Crystal	Symmetry	Theory	Optical constant k of the film at 193 nm	Film refractive index at 193 nm
BaMg<sub>4</sub>Si<sub>2</sub>	#65	r2SCAN, with independent particles	1.68	0.59
Sr<sub>8</sub>Ni	#225	r2SCAN, with independent particles	0.94	0.91